Computed values

adsorbed H2O on unpassivated Si(100) with a p(2×2) buckled-dimer reconstruction, coverage 0.85 per nm², intact
functional: rev-vdW-DF2//r2SCAN+rVV10
remark: the same calculation in r2SCAN+rVV10 missed its lab check
electronic adsorption energy ΔE_ads, exothermic negative: -0.79 eV

CuAl [C2/m], interstitial F, cell with β = 125°
functional: PBEsol + defect scattering theory
remark: not checked against measurements
direction-averaged residual resistivity per atomic percent in the dilute limit: 11.5 μΩ cm per at.%

reaction Al(C2H5)2(acac)* → Al(C2H5)(acac)* + C2H5* on Al/Sc-terminated Al3Sc(111), acac: acetylacetonate
functional: harmonic transition-state theory on r2SCAN+rVV10//rev-vdW-DF2
remark: the same calculation in rev-vdW-DF2 missed its lab check on barriers
log10 of the forward rate coefficient in s⁻¹ at 200 °C: 1.0
log10 of the forward rate coefficient in s⁻¹ at 300 °C: 3.1
log10 of the forward rate coefficient in s⁻¹ at 400 °C: 4.6
log₁₀(k_−1/s⁻¹), reverse step, per site with θ = 1 for each reacting adsorbate, T = 300 °C: 0.9
log10 of the fraction of gas-phase collisions with the surface that lead to reaction at 300 °C: -3.3

amorphous HfO2 slab terminated by 6.7 F per nm², full inhibitor layer of (dimethylamino)trimethylsilane (bound by SiMe3(NMe2) + F* → C2H6N* + SiC3H9F), 1.19 nm² cell, 2.5 molecules per nm²
functional: HSE06-D3(BJ)//r2SCAN+rVV10
remark: r2SCAN+rVV10 missed its lab check on layers' densities and losses; another form might fill its gaps; one patch of a glass that a learned potential made; the slab has a lower form; this layer may not form
mean reaction energy per molecule: -0.23 eV
re-adsorption reaction energy of the least strongly bound molecule: -0.09 eV

bare (0001) face of ruthenium, (cyclopentadienyl)tris(dimethylamido)hafnium adsorbed on a full inhibitor layer of 2,2,6,6-tetramethyl-3,5-heptanedione (enol) (bound by Hthd → C11H19O2* + ½ H2; 1.9 per nm²), 1.57 nm² cell, gas at 10 Pa
functional: transition-state theory on optB88-vdW//r2SCAN+rVV10
remark: not checked against measurements; with estimated vibrations
log10 of the equilibrium fractional coverage of the molecular (non-dissociated) precursor state at 250 °C, ignoring its reactions: -7.7

WSF4 in solid form, chain structure, space group Pca21, 8 formula units per primitive cell
functional: rev-vdW-DF2
density ρ: 4.435 g/cc
lattice constant along the shortest cell axis: 5.348 Å
median of the three unit-cell edge lengths: 9.617 Å
largest unit cell dimension: 16.997 Å
lowest optical phonon frequency at q = 0: 12 cm^-1

fcc silver, migration of the Co_Ag–Vac_Ag pair, path: the lowest for long-range travel
functional: RPBE
remark: a rival form or path lies close; the same calculation in PBEsol missed its lab check
ΔP_min, lowest principal value of the transition-state elastic dipole tensor less the orientational average of the ground-state one (P > 0 for expansion): -0.2 eV
second-largest eigenvalue of the migration dipole tensor P_sad − ⟨Pgs⟩, ground state averaged over its orientations, positive sign for dilation: 1.0 eV
highest principal value of the activation elastic dipole tensor (saddle point minus orientation-averaged ground state, positive for expansion): 4.6 eV

HCN adsorbed on Ir(111) precovered with 5.8 CH per nm², 1.03 nm² cell
functional: r2SCAN+rVV10//rev-vdW-DF2
remark: the same calculation in rev-vdW-DF2 missed its lab check on clean surfaces
adsorbate binding energy (negative = attractive): -1.13 eV
change in adsorbate binding energy from the clean surface (positive = weakened, negative = strengthened): 0.54 eV